Calculated properties

formula & system & theory & remark & ¹⁷O quadrupole coupling constant (C_Q) [MHz] \\
\hline
amorphous-phase InGaZnO4 & O atom (bonded to 1 Ga and 2 Zn; 2.85 Å from the defect) at interstitial H (charge +1; as a hydroxyl; nearest metals Zn at 2.3 Å, Zn at 2.4 Å, Zn at 2.5 Å, In at 2.5 Å and In at 2.7 Å) & HSE06 on r2SCAN geometries & such values missed their lab check; a learned potential made the glass & -4.70 \\